First-principles data

Q: What does ωB97M-V//ωB97X-D3(BJ) give for gaseous BMe3(OH2) (name: aquatrimethylboron) (remark: not checked against measurements; the ion is at best metastable; a dipole-bound anion wouldn't show in this basis)?
A: The adiabatic electron affinity (anion is a weakly bound complex of fragments) is -0.65 eV.

Task: estimate the harmonic transition-state theory on rev-vdW-DF2 result for the dissociation of adsorbed HN(CH3)2 into adsorbed N(CH3)2 and H on Ru(0001) (remark: this method missed its lab check on barriers).
Answer: log10 k_fwd (s⁻¹) at 200 °C 4.2, log10 k_fwd (s⁻¹) at 300 °C 5.8, log10 k_fwd (s⁻¹) at 400 °C 7.0, common logarithm of the rate constant of the back reaction in s⁻¹ per site, at 300 °C and unit coverages 2.7 and log₁₀ of the surface reaction probability per collision from the gas phase at 300 °C -0.1

Q: What does transition-state theory on HSE06-D3(BJ)//r²SCAN+rVV10 give for the reaction N-H* + HfCp(NMe2)3 → N-Hf(C5H5)(NMe2)2* + HNMe2 (HfCp(NMe2)3 = (cyclopentadienyl)tris(dimethylamido)hafnium) at a full inhibitor layer of butylamine (bound by BuNH2 → C4H11N*; 1.7 per nm²) on non-crystalline Si3N4 with 4.3 surface NH2 and 4.3 surface NH per square nanometer (lateral cell area 1.16 nm², under 10 Pa of gas) (remark: not checked against measurements; an unconfirmed saddle; its edge-sharing tetrahedra may be unusually reactive; one patch of a glass that a learned potential made; the slab has a lower form; with estimated vibrations)?
A: The log10 of the first-order rate constant for reaction of the adsorbed species, in s⁻¹, at 250 °C is -0.2.

Task: estimate the BEEF-vdW on rev-vdW-DF2 geometries result for an ordered monolayer of the sulfonic acid C12H26O3S (R-SO3H → RSO3* + H*, R = dodecyl, H* on a surface anion) on pristine Cu2O(111) (4.84 molecules per square nanometre, with 3 in the computational cell) (remark: this kind of calculation missed its lab check; such changes were mostly too negative; a non-stoichiometric surface may be more stable; not every molecule is bonded to the surface; protons moved, so the layer isn't quite the equation's product; includes a rearrangement of the surface).
Answer: coating-induced vacuum level shift without band bending -0.28 eV

Task: estimate the transition-state theory on HSE06-D3(BJ)//r²SCAN+rVV10 with a ωB97M-V cluster correction result for the reaction Si2H6(g) → SiH3* + SiH3* (dissociative adsorption) at two bonded surface atoms (bare Ge and bare Ge) on Si(110) surface with all other surface sites capped by H (1.25 nm² simulation cell) (remark: r2SCAN+rVV10 missed its lab check on barriers).
Answer: base-10 logarithm of the rate constant (s⁻¹) at 800 °C, with the adsorbed state as the initial state 7.6 and base-10 logarithm of the rate constant (s⁻¹) at 1000 °C, with the adsorbed state as the initial state 8.2

Q: What does r²SCAN+rVV10 give for the reaction O-H* + WF6 → O-WF5* + HF on a-HfO2 (6.7 OH/nm²) (1.19 nm² periodic slab model) (remark: not checked against measurements; one patch of a glass that a learned potential made)?
A: The adsorbed-product state energy with respect to the isolated reactants is -1.68 eV, the reaction energy to the fully separated products, referenced to the separated reactants is -0.92 eV and the byproduct desorption energy, E_des is 0.76 eV.

Task: estimate the optB88-vdW//rev-vdW-DF2 result for the reaction cyclo[CH(SiH3)CHCHCHCH]* → cyclo[CH(SiH2)CHCHCHCH]* + H* on Si-terminated C49-TiSi2(021) (axes a < c < b) (remark: not checked against measurements).
Answer: energy of reaction with all species adsorbed separately -0.05 eV

Q: What does HSE06 hybrid DFT give for Pca21-phase HfO2 with aluminum on 6.25% of its cation sites, 1.56% of its O sites vacant to compensate and a further 3.12% vacant without compensation (zero stress, single Hf30Al2O61 SQS, single domain, axis 1 ∥ long axis, axis 3 ∥ P (fluorite reference)) (remark: not checked against measurements)?
A: The d33 is -1.6 pm/V, the d31 is -2.7 pm/V, the d32 is -1.0 pm/V, the d15 is -2.8 pm/V, the d24 is 9.4 pm/V and the clamped-film piezoelectric coefficient d33,f along c is -2.64 pm/V.

Q: What does r²SCAN+rVV10 give for RuCp2 adsorbed on W(110), with half a layer of O in threefold hollows (2×1) (coverage 0.88 × 10¹⁴ cm⁻², molecular state)?
A: The shortest adsorbate-surface C(ads)···W(surf) contact (non-bonded) is 3.29 Å and the maximum adsorption-induced C–C bond length change is 0.010 Å.

Q: What does HSE06 on r²SCAN+rVV10 geometries give for an isolated slab with 8 metal-atom layers built from bulk P21/c ZrO2 in the (110) orientation (surface peroxide formed by adding 1 O to each face of the 39 Å² cell) (remark: not checked against measurements; the k-mesh can miss a band edge)?
A: The average bulk-based EA of the two surfaces is 2.03 eV.

Q: What does r²SCAN+rVV10 give for the reaction P-O + HCl → P-Cl + H-O of one molecule with one P-O bond in Si32P4O74 model of phosphosilicate glass with one phosphorus atom per eight silicon atoms (attack on the P of one PO4 unit, at a 1.58 Å bond selected for a low-lying product, leaving O shared by 1 P and 1 Si at an angle of 143°) (remark: this method missed its lab check on reaction energies; the glass is a bond-switching model)?
A: The ΔE_rxn (vs. free molecule + empty glass, negative = favourable) is -0.23 eV.

Task: estimate the r2SCAN meta-GGA result for a Ga atom (bonded to 4 O; 3.69 Å from the defect) at an O vacancy holding one H (charge -1; as H on metal; the missing O was bonded to 2 In and 2 Ga; nearest metals In at 1.5 Å, Zn at 1.7 Å, In at 2.3 Å, Ga at 2.8 Å and Ga at 3.7 Å) in amorphous In-Ga-Zn-O (In:Ga:Zn = 4:2:3) (remark: such values missed their lab check; a learned potential made the glass; metals trap two of the electrons, and in HSE06 such forms are almost never as stable as charge +1; the sign means little, as η is near 1).
Answer: ⁷¹Ga NMR quadrupolar coupling parameter C_Q -17.8 MHz and η (EFG) 0.96

Q: What does r2SCAN meta-GGA give for O interstitial in 1:3:6 (In:Ga:Zn) amorphous In-Ga-Zn oxide (charge -2, as an oxide ion, with O bonded to Zn at 1.88 Å, In at 2.04 Å, In at 2.07 Å) (remark: a learned potential made the glass)?
A: The highest harmonic vibrational frequency of the defect atoms (host fixed) is 661 cm-1 and the QTAIM charge of that O atom is -1.27 e.

Task: estimate the transition-state theory on rev-vdW-DF2//r²SCAN+rVV10 (no better than guessing on published processes) result for the initial uptake of (ethylcyclopentadienyl)(pyrrolyl)ruthenium with no inhibitor on amorphous WO3 with 4.1 OH per nm² (a model of tungsten's native oxide) versus amorphous SiO2 with 4.1 OH per nm² (precursor at 10 Pa) (remark: this method missed its lab check on sticking probabilities; first steps on ideal surfaces, not a film's selectivity; one patch of a glass that a learned potential made; the slab has a lower form; this approach missed its lab check on selectivity; uptake on SiO2 is rough).
Answer: log₁₀ of the uptake-rate ratio of oxidized W to SiO2 at 250 °C 5.6 and log₁₀ of the uptake-rate ratio of oxidized W to SiO2 at 350 °C 4.6

Task: estimate the HSE06 on r²SCAN geometries result for a Ga atom (bonded to 5 O; 3.16 Å from the defect) at an O vacancy holding one H (charge -1; as H on metal; the missing O was bonded to 3 Ga; nearest metals Ga at 1.6 Å, Ga at 1.6 Å, Ga at 2.1 Å, Ga at 3.3 Å and Ga at 3.4 Å) in amorphous Ga2O3 (a-Ga2O3) (remark: such values missed their lab check; a learned potential made the glass; metals trap two of the electrons, and in HSE06 such forms are almost never as stable as charge +1).
Answer: ⁷¹Ga NMR quadrupolar coupling parameter C_Q 20.6 MHz

Task: estimate the HSE06-D3(BJ)//r²SCAN+rVV10 result for the etch step (*O)2TiF2 + HF(g) + H2O(g) → (*O)TiF3 + *OH + H2O(g) (HF breaking the Ti-O back bond, with H2O as the proton's relay; once the site has reacted with 1 HF; Ti in place of the reacting Si atom; the site also has a dative bond to *OH) on α-cristobalite SiO2(101) surface with 4.9 single silanols/nm² (lateral cell size: 1.63 nm²) (remark: not checked against measurements; other bonds change too).
Answer: net energy change from separated reactants to separated products at the best site located -0.38 eV

Task: estimate the HSE06 on r²SCAN geometries result for a Zn atom (neighbours O at 1.93, 1.97 and 1.99 Å; nearest metal Zn at 2.85 Å; 1.74 Å from the defect) with the most spin in its sphere at an O vacancy (charge +1; the missing O was bonded to 2 In and 1 Zn; nearest metals Zn at 1.7 Å, In at 2.1 Å, In at 2.1 Å, Zn at 2.9 Å and Zn at 3.2 Å) in In-Zn-O in the amorphous phase (In:Zn at. ratio 1:2) (remark: not checked against measurements; a learned potential made the glass; the isotropic part lacks core polarization; this form is never the stable one in HSE06).
Answer: isotropic ⁶⁷Zn hyperfine coupling constant 156 MHz, ⁶⁷Zn hyperfine principal value (smallest in magnitude) 148 MHz, ⁶⁷Zn hyperfine principal value (intermediate in magnitude) 149 MHz and ⁶⁷Zn hyperfine principal value (largest in magnitude) 171 MHz

Task: estimate the RPBE//r²SCAN+rVV10 result for the reaction 1/2 Cl2(g) → Cl(surface) on initially bare Pd(110), after adsorbing 2.3 Cl per nm² (0.86 nm² cell) (remark: r2SCAN+rVV10 missed its lab check; its electronic state is in doubt; r2SCAN+rVV10's magnetism here may be an artefact).
Answer: ΔEr averaged over coverage from 0 to this value -1.51 eV and mean energy change of the reaction on going from 1.2 nm⁻² to this coverage -1.47 eV

Q: What does r2SCAN meta-GGA give for an O atom (neighbours Ga at 1.84 Å (which has 3 O), Zn at 1.95 Å (4 O), Zn at 2.09 Å (4 O), In at 2.56 Å (6 O); 3.19 Å from the defect) at an O vacancy (charge +1; the missing O was bonded to 1 Ga and 2 Zn; nearest metals Ga at 1.7 Å, Zn at 2.1 Å, Zn at 2.4 Å, Ga at 3.2 Å and Ga at 3.4 Å) in amorphous InGaZnO4 (a-InGaZnO4) (remark: a learned potential made the glass; it may ionize in a larger cell; this form is never the stable one in HSE06)?
A: The s-like net spin within the atom's PAW radius is 0.006 electrons and the p spin population ρp inside the atom's PAW sphere is 0.051 electrons.

Task: estimate the HISS result for an interstitial Zr atom (Zr_{i}) in diamond cubic elemental silicon (Fd-3m) (spin-polarized, total moment 2 μB at charge state +2 and 3 μB at charge state +1) (remark: the spin is unsure; such barriers missed their lab check, and real ones can be far lower).
Answer: electron capture barrier from Marcus theory (initial charge state +2) 2.39 eV and Marcus barrier for valence-band hole capture by the +1 charge state 0.43 eV

Task: estimate the LAK on r²SCAN+rVV10 geometries result for 2H-WS2 (P63/mmc) with a substitutional P_S density of 7.7×10²⁰ cm⁻³ (2.08% of the S sublattice) (layered bulk crystal, periodic neutral dopants, pristine r2SCAN+rVV10 cell, no SOC) (remark: the same calculation in HSE06 missed its lab check).
Answer: m*_opt along c (rigid-band model of the undoped host at the same hole density) 0.933 mₑ and rigid-band basal-plane (⊥ c) hole optical mass of the dopant-free host at the same carrier concentration 0.716 mₑ

Task: estimate the a collision-limit estimate on ωB97M-V//PBE0-D3(BJ) result for the gas-phase reaction [Ga(NHMe)3]2 → 2 Ga(NHMe)3 (remark: not checked against measurements).
Answer: log10 of the upper-bound first-order rate constant (s⁻¹) in the high-pressure limit at 200 °C 2.6, log10 of the upper-bound first-order rate constant (s⁻¹) in the high-pressure limit at 300 °C 5.7 and log10 of the upper-bound first-order rate constant (s⁻¹) in the high-pressure limit at 400 °C 7.8

Q: What does DD-PBE0 give for a N2_i molecule in a-In-Ga-Zn-O at an In:Ga:Zn atomic ratio of 1:1:2 (EC − EF = 0 eV, reference: N2(g)) (remark: a learned potential made the glass; not checked against measurements; without dispersion)?
A: The σ(E_f) across void-adjacent sites for q = 0 is 0.48 eV.

Q: What does HSE06 on r²SCAN+rVV10 geometries give for wurtzite-type AlN substituted with zinc on 6.25% of the cation sites and compensating nitrogen vacancies on 2.08% of the nitrogen sites (fully relaxed, single Al45Zn3N47 SQS) (remark: this method missed its lab check)?
A: The theoretical energy gap (counting any defect levels) is 2.5 eV.

Task: estimate the r2SCAN meta-GGA result for interstitial H in amorphous In-Ga-Zn oxide (In:Ga:Zn = 1:3:2) (168-atom sample no. 8) (remark: a learned potential made the glass; the activation energy is too high, to judge by measurements).
Answer: activation energy for long-range migration out of the deepest trap site, charge +1 1.22 eV

Task: estimate the HSE06 band edges on the r²SCAN+rVV10 line-up result for a capacitor at V = 0 (film: wurtzite GaN (0001), both electrodes: HfN (111) with Hf termination) (8 cation planes across the film, misfit taken up by straining the rock-salt HfN, single-domain configuration) (remark: this method missed its lab check; an interface reacted; a band edge is near the Fermi level in r2SCAN+rVV10, so carriers may spill into the film; in GaN, electron barriers came out too high and hole barriers too low).
Answer: n-type Schottky barrier with polarisation pointing away from the interface 1.71 eV, Schottky barrier for electrons ΦBn (P toward the contact) 0.46 eV, φBp at the interface where P points from the electrode into the film 1.57 eV and EF − EV at the interface that the polarisation points towards 2.81 eV

Q: What does DFT (PBEsol) give for an interstitial H atom (H_{i}) in corundum (aluminum(III) oxide) (lowest-energy state along the hop path) (remark: not checked against measurements)?
A: The charge-state -1 relaxation volume, Fermi level pinned to the valence band edge is 5.3 Å³ and the relaxation volume at charge -1, Fermi level at the bottom of the conduction band is -2.9 Å³.

Q: What does optB88-vdW//r²SCAN+rVV10 give for the reaction Ru(EtCp)(NC4H4) → Ru(EtCp)* + NC4H4* (Ru(EtCp)(NC4H4) = (ethylcyclopentadienyl)(pyrrolyl)ruthenium) on bare Cu(111) surface (0.88 nm² periodic slab model) (remark: not checked against measurements)?
A: The adsorbed-product state energy with respect to the isolated reactants is -0.88 eV.

Q: What does r²SCAN+rVV10 give for initially bare GaN(10-10), after replacing 3.0 N per nm² by 3 Cl each (0.99 nm² cell) (remark: a rebuilt layer, which a real surface needn't reach; from a provisional projection)?
A: The initial-state average ICOHP of the back bonds to N left unbroken, for surface Ga that gains 1 added Cl neighbors is -6.14 eV and the mean ICOHP of the intact Ga–N back bonds after modification, for surface Ga bonded to 1 added Cl is -6.06 eV.

Q: What does ωB97M-V without VV10//ωB97X-D3(BJ) give for gaseous Ti(NEt2) (name: (diethylamido)titanium) (remark: a ground state's spin is unsure)?
A: The magnitude of the dipole moment is 0.09 D.

Task: estimate the r²SCAN ΔSCF on r²SCAN+rVV10 geometries result for a C atom (in C4HF5, which has no bond to the surface; bonded to 2 F and C; one of 2 alike) of reacted hexafluorobutadiene (split into C4HF5 (with H from the slab, with no bond to the surface) and HF (with H from the slab, with no bond to the surface)) on (111) face of TiN with a full O adlayer, one-third H-capped, occupying the positions of the missing next N layer (adsorbed at an areal density of 1.08/nm²) (remark: not checked against measurements; an idealized termination; other products may be lower; a charge-transfer final state, so the main line may lie higher).
Answer: C 1s XPS chemical shift vs. C bonded to 2 F and C in C4F6 vapor with the adsorbate-free substrate's work function added -3.99 eV and final-state contribution to the C 1s core-level shift relative to C bonded to 2 F and C in gas-phase C4F6 after adding the work function of the adsorbate-free surface -1.65 eV

Q: What does rev-vdW-DF2 give for W in place of one Mo atom in the top plane of the stepped Mo(321) surface?
A: The height of the tungsten atom over the uppermost atoms of the pristine surface is -0.01 Å, the shift of W from its lattice site is 0.01 Å, the distance between W and the closest Mo atom is 2.52 Å, the W Bader charge is -0.22 e and the largest shift in a host atom's position is 0.03 Å.